HSE06 gives Mo2Mn2CrFe (C2/m, monoclinic) a theoretical band gap E_g of 0.00 eV.
r²SCAN gives a (100) slab of Ti2Pt3Zn (C2/m, monoclinic) (12.3 Å slab) a theoretical band gap E_g of 0.00 eV.
SOGGA gives a (100) slab of WRh3 (I4/mmm, tetragonal) (3.8 Å slab) a theoretical band gap E_g of 0.00 eV.
PBEsol+DMFT gives Pd3Ga (P63/mmc, hexagonal) a theoretical band gap E_g of 0.00 eV.
HSE06 gives a (100) slab of ZnAlNO (Pca21, orthorhombic) (8.2 Å slab) a theoretical band gap E_g of 3.07 eV.
HSE12s gives a (100) slab of Sc2ZnAl2 (P4/mbm, tetragonal) (9.8 Å slab) a theoretical band gap E_g of 0.00 eV.
PBEsol gives a (101)-oriented film of Mn2Co4Ga2C (around 8 Å in thickness, indices relative to the ordered structure's axes, outermost Co exchanged for Fe) a theoretical band gap E_g of 0.00 eV.
mBEEF gives ordered Mg0.5Cd0.5S (Cm, monoclinic) a theoretical band gap E_g of 2.93 eV.
HSE06 predicts that Ba2PdO3 (Immm, orthorhombic) has a theoretical band gap E_g of 1.69 eV.
vdW-DF-C09 gives a (010) slab of MgY3Pd2CuAl2 (Amm2, orthorhombic) (6.2 Å slab) a theoretical band gap E_g of 0.00 eV.
HSE06 gives the (100) surface of ScNiCu (Cmcm) (3.9 Å film) a theoretical band gap E_g of 0.00 eV.
TPSS gives a (110) slab of Rb2PtH6 (Fm-3m, cubic) (6.0 Å slab) a theoretical band gap E_g of 4.47 eV.
HSEsol gives a (001) slab of Fe5Co6Al (Immm, orthorhombic) (17.9 Å slab) a theoretical band gap E_g of 0.00 eV.
PBEsol predicts that Sc8C2BiPb3 (Amm2, orthorhombic) (remark: doubtful: it relaxed to a cell whose proportions differ from the given one's by over 8%) has a theoretical band gap E_g of 0.00 eV.
r²SCAN gives Ti2C (P-3m1, trigonal) a theoretical band gap E_g of 0.00 eV.
HSE06 gives Mn2PdPtTe8 (C2/m, monoclinic) a theoretical band gap E_g of 0.00 eV.